Hg<sub>2</sub>Mo<sub>3</sub>IBr<sub>7</sub> in P-1, triclinic | r²SCAN+rVV10 | magnetic moment: 0.00 μB per atom
LuMg<sub>2</sub>Rh<sub>2</sub> in I4/mmm, tetragonal | r2SCAN | magnetic moment: 0.00 μB per atom
AgHg in P4/nmm | PBEsol | magnetic moment: 0.00 μB per atom
BaLa<sub>3</sub>Sb<sub>2</sub> in P4/nmm, tetragonal | r²SCAN+rVV10 (remark: the magnetic order is undecided) | magnetic moment: 0.36 μB per atom
HgIn<sub>2</sub>SnP<sub>4</sub> in I-42m, tetragonal | r²SCAN+rVV10 | magnetic moment: 0.00 μB per atom
Hf<sub>6</sub>Cd<sub>4</sub>Tl<sub>2</sub>N<sub>3</sub> in C2/m, monoclinic | LDA | magnetic moment: 0.00 μB per atom
ZrNbGa4 in Pmmm | r2SCAN | magnetic moment: 0.00 μB per atom
BaIrGa<sub>4</sub> in Pmma, orthorhombic | r2SCAN | magnetic moment: 0.00 μB per atom